Computed values

HISS+SOC predicts that the (010) surface plane of cotunnite HfO2 [Pnma, no. 62] (9.9 Å slab) has an electron affinity of 2.98 eV. In the lab, HfO2 (phase not stated) shows an electron affinity of 2.5 eV. r²SCAN gives a neutral Pb-on-Te antisite (Pb_Te) in ordered PbSe0.5Te0.5 [Pmmn, no. 59] (32-site supercell) (remark: doubtful: the moment doesn't fit the electron count, so bands are partly filled on this k-mesh) a calculated gap between filled and empty levels of 0.000 eV. HSE predicts that MgRh6Si4 [P-6m2, no. 187] has a density of states within about 0.4 eV of the Fermi level of 0.267 states/eV per atom. vdW-DF predicts that the (10-10) surface plane of La2Ir [P-3m1, no. 164] (10.9 Å slab) has a work function of 1.82 eV. GGA-PBEsol gives Cs2Mg2Zn6As3P3 [C2, no. 5] a calculated band gap of 0.33 eV. r²SCAN predicts that the (100) surface of Pd4Au3Al [I4/mmm] (10.2 Å film) has a density of states within about 0.2 eV of the Fermi level of 0.290 states/eV per atom. GGA-PBEsol gives AlBiTaNbO8 [P2, no. 3] a volume of 11.8 Å³/atom. HSE gives the (001) surface plane of WPtAu [P4/nmm, no. 129] (12.3 Å slab) a calculated band gap of 0.00 eV. r²SCAN+SOC predicts that a neutral Ba-site vacancy (V_Ba) (site 2 of 3) in Ba3LaS4 [P2/c, no. 13] (32-site supercell) has a density of states within about 0.4 eV of the Fermi level of 0.240 states/eV per atom. WC predicts that Ge incorporated on the Sb sublattice (Ge_Sb) (site 2 of 4) in a sheet of In2Sb4Se4Te5 (1 out of 8) has a calculated gap between filled and empty levels of 0.000 eV. HSE predicts that the (110) surface plane of Sr2CaBN3 [P4/mmm, no. 123] (10.4 Å slab) has a mean distance to the nearest neighbour of 1.934 Å, a distance between the film's outermost nuclei of 8.039 Å and a shortest distance between two atoms of 1.344 Å. rev-vdW-DF2 gives TiTe3 [P21/m] a volume of 26.9 Å³/atom. PBEsol+DMFT predicts that full-Heusler HfNi2Sn [Fm-3m] has a largest lasting moment of a d shell in the paramagnet of 0.058 μB, a largest instantaneous moment of a d shell of 0.969 μB and a mass enhancement of the quasiparticles of 1.201. r²SCAN+SOC predicts that Sn substituting for Ta (site 2 of 2) in HfTa2NbC4 [Pmm2] (1 in 8) has a density of states within about 0.4 eV of the Fermi level of 0.282 states/eV per atom. HSE gives As incorporated on the Se sublattice (As_Se) in SrLaAgSeTe2 [Cmcm, no. 63] (1 out of 6) (remark: doubtful) a net spin moment of the cell of 0.002 μB and a largest spin moment on one atom of 0.002 μB. DD-PBE0 gives WO3 [R-3c, no. 167] a median energy of the optical transitions of 4.801 eV. HSE predicts that Zn incorporated on the Cu sublattice (Zn_Cu) in BaMgCu2Si2 [P-3m1, no. 164] (doped with 12.5% zinc) has a density of states within about 0.4 eV of the Fermi level of 0.358 states/eV per atom. GGA-PBEsol gives a (101) film of V8Pt (about 11 Å thick ({310} on the underlying cubic axes), with Cr for the outermost V) a density of states within about 0.2 eV of the Fermi level of 1.113 states/eV per atom, a spin polarisation near the Fermi level of 2.25 % and a largest spin moment on one atom of 1.500 μB. r²SCAN+D3(BJ) predicts that Br incorporated on the S sublattice (Br_S) (site 1 of 7) in Nb2Mo2S7Se [P3m1, no. 156] (1 out of 21) has a lattice constant a of 3.267 Å, a lattice constant c of 24.78 Å, a mean distance from the doped site to its 3 nearest neighbours of 2.653 Å and a change in volume per atom of 0.843 %. GGA-PBEsol gives the (100) surface plane of Ir3Cu4Al3 [P2/m, no. 10] (11.3 Å slab) a density of states within about 0.2 eV of the Fermi level of 0.459 states/eV per atom. DFT-LDA gives Sb incorporated on the Sn sublattice (Sb_Sn) in TiNi2Sn [Fm-3m, no. 225] (1 out of 8) a density of states within about 0.4 eV of the Fermi level of 0.653 states/eV per atom. DFT-LDA gives the (110) surface plane of ordered SnAs0.8P0.2 [I4/mmm, no. 139] (11.3 Å slab) (remark: doubtful: it includes the strain energy of another functional's geometry) a surface energy of 0.51 J/m2. r²SCAN+D3(BJ)-ATM gives the (001) surface plane of Sr2La2O5 [Cmce, no. 64] (13.6 Å slab) a surface energy of 1.57 J/m2. SevenNet-l3i5 (machine-learned potential) gives the (101) surface of La2Au2Al [P4/mbm] (10.8 Å film) a surface energy of 0.64 J/m2.